Crystal & Space group & Functional & Result \\
\hline
Ni$_{2}$IrZn$_{8}$ & #65 & r2SCAN & permittivity at 633 nm (ε1) -9.1; permittivity at 633 nm (ε2) 13 \\
Bi$_{2}$MnF$_{8}$ & #12 & r2SCAN+U & elastic constant (C44) 44.1 GPa; elastic constant (C55) 33.3 GPa; elastic constant (C66) 34.8 GPa; elastic constant (C15) -15.2 GPa; elastic constant (C25) 15.0 GPa; elastic constant (C35) -1.2 GPa \\
Ba$_{2}$TiIrO$_{6}$ & #225 & r2SCAN & permittivity at 633 nm (ε1) 8.4; permittivity at 633 nm (ε2) 0.19 \\
Ca$_{5}$Co$_{2}$Sc$_{2}$O$_{12}$ & #5 & r2SCAN+U & elastic constant (C11) 201 GPa; elastic constant (C12) 70.3 GPa; elastic constant (C13) 90.4 GPa; elastic constant (C22) 189 GPa; elastic constant (C23) 69.6 GPa; elastic constant (C33) 233 GPa \\
LaPtGa$_{2}$Ge & #107 & r2SCAN & mean Bader charge (La) 1.56 e; mean Bader charge (Pt) -1.49 e; mean Bader charge (Ga) 0.28 e; mean Bader charge (Ge) -0.62 e \\
Y4CuBi & P21/m & r2SCAN & states at the Fermi level per eV per atom of its element (Y 4d) 0.73; states at the Fermi level per eV per atom of its element (Cu 3d) 0.069; states at the Fermi level per eV per atom of its element (Bi 6s) 0.011; states at the Fermi level per eV per atom of its element (Bi 6p) 0.13 \\
PtAuZn & #38 & r2SCAN & interband ε2 (3 eV) 12; interband ε2 (5 eV) 6.7 \\
Ru$_{2}$HfIn & #225 & r2SCAN & interband ε2 (0.5 eV) 57; interband ε2 (0.75 eV) 11; interband ε2 (1 eV) 21; interband ε2 (1.25 eV) 11; interband ε2 (1.5 eV) 13; interband ε2 (2 eV) 25 \\
SrYCu$_{2}$ & #123 & r2SCAN & volume 23.6 Å³/atom \\
Co$_{2}$Ni$_{4}$Pt$_{3}$ & #12 & r2SCAN & resistivity times mean free path along worst axis 11.0 ×10⁻¹⁶ Ω m²; spin polarisation of current 39 % \\
Sm$_{6}$Co$_{2}$In & #71 & r2SCAN & bulk modulus 48 GPa \\
BaU$_{2}$N$_{4}$ & #227 & r2SCAN shifted to the HSE06 gap & direct absorption at 589 nm 0.00 per μm; efficiency of an ideal solar cell 0.5 μm thick by direct absorption 12.2 % \\
ZrPt$_{5}$Au$_{2}$ & #69 & r2SCAN & mean Bader charge (Zr) 1.96 e; mean Bader charge (Pt) -0.35 e; mean Bader charge (Au) -0.10 e \\
HfAsH & P-6m2 & r2SCAN & quadrupole coupling size (As) 14.3 MHz; highest NQR line (As) 7.13 MHz; field gradient Vzz (H) -0.64 ×10²¹ V/m²; field gradient's asymmetry (H) 0.00; quadrupole coupling size (H) 0.044 MHz; highest NQR line (H) 0.033 MHz \\
Ca3Si8P14 & P21/c & r2SCAN & bulk modulus 54 GPa \\
C$_{22}$H$_{4}$F$_{8}$O$_{2}$ & #2 & HSE06 & computed least direct gap 2.73 eV; computed band gap with spin-orbit coupling 2.54 eV \\